Calculated properties

detailed balance with unit sticking on r²SCAN+rVV10//rev-vdW-DF2 run on NO* on Si-terminated TiSi₂(021) (C49 phase, cell with a < c < b) (remark: the same calculation in rev-vdW-DF2 missed its lab check on binding energies; the surface itself rearranges) finished: log10 of the desorption rate constant in s⁻¹ at 200 °C = -11.1, log10 of the desorption rate constant in s⁻¹ at 300 °C = -6.2, log10 of the desorption rate constant in s⁻¹ at 400 °C = -2.8